DFT results

Li₂Cs₂SeS (No. 2)
functional: AM05
remark: doubtful: it includes the strain energy of another functional's geometry
ΔE_mix vs. Cmcm CsLiSe and Cmcm CsLiS: 1.225 meV atom⁻¹

La₂Ca₃(11-20) slab (No. 166), 3.7 Å thick film
functional: BEEF-vdW
electron work function: 3.0 eV

AgF₂H (No. 166)
functional: r2SCAN meta-GGA
V/N: 14 Å³/atom

PtCaP (No. 194)
functional: r2SCAN meta-GGA
lattice parameter a: 4.029 angstrom
unit-cell edge length c: 8.521 angstrom
theoretical density: 7.379 g/cm3
average nearest-neighbor distance: 2.602 angstrom
shortest interatomic distance: 2.326 angstrom

B3 AlSb, Hg substitutional on Al, site fraction 1/27
functional: DFT (PBEsol)
energy of substitution: 0.9 eV

AlIn₃P₃As (No. 25)
functional: HSE06 hybrid DFT
computed maximum bandgap in the neighbourhood of the Fermi energy: 1.524 eV
computed highest occupied to lowest unoccupied eigenvalue gap: 1.524 eV

In₄P₃As(11-20) slab (No. 160), 4.2 Å thick film
functional: HSE12
remark: doubtful: it includes the strain energy of another functional's geometry
surface energy γ: 0.5 J m-2

CdBa(110) slab (No. 221), 11.7 Å thick film
functional: r2SCAN meta-GGA
surface energy γ: 0.5 J m-2

BiCu₂AgF₈ (No. 97), neutral Ag interstitial, 24-atom host supercell, chemical potentials taken from the elemental phases
functional: DFT-LDA
remark: doubtful: it includes the strain energy of another functional's geometry
formation energy E_f: 0.6 eV

GaInCdO₄ (No. 8), Cu substitutional on Cd, site fraction 1/4
functional: r2SCAN meta-GGA
cell spin magnetic moment: 1 μB
maximum local spin moment: 0.681 μB

Au5Cu (P-62m)
functional: HSEsol
mean density of states in a window of roughly ±0.2 eV centred on E_F: 0.253 states/eV per atom

Na₂GeHfSe₄ (No. 10), In substitutional on Ge, site fraction 1/4
functional: HSE06 hybrid DFT
computed maximum bandgap in the neighbourhood of the Fermi energy: 1.045 eV
computed highest occupied to lowest unoccupied eigenvalue gap: 0.000 eV